First-principles data

crystal; space group; system; functional; result
potassium sodium manganese fluoride KNa₂MnF₆; P1̄; -; r²SCAN+U; "volumetric mass density 3.12 g/cc; energy relative to competing phases 11 meV per atom"
rubidium barium nickel oxide Rb₂BaNi₂O₅; Cmcm; -; r²SCAN+U; heat of formation -1.5 eV/atom
niobium platinum boride Nb₃PtB₄; Pmmm; spin-restricted; PBE; K0 267 GPa
TaTcO4; P-1; no spin; r2SCAN; V/N 11 A^3/atom
Heusler LiPd2Ge; Fm-3m; -; r2SCAN; heat of formation -0.6 eV/atom
barium bismuth copper sulfide BaBiCuS₃; Cmcm; -; r²SCAN+rVV10; magnetization M 0.0 μ_B/atom
intermetallic La₂MgAg; Fm3̄m; -; r2SCAN; "volumetric mass density 5.74 g/cc; energy relative to competing phases 71 meV per atom; cohesive energy 3.24 eV/atom; electronic density of states at the Fermi level N(EF) 0.97 per eV per atom"
strontium osmium technetium oxide Sr₃Os₂Tc₂O₁₂; R32; transition: Néel; r²SCAN linear response, mean field; T_N^MFA (linear response) 1143 K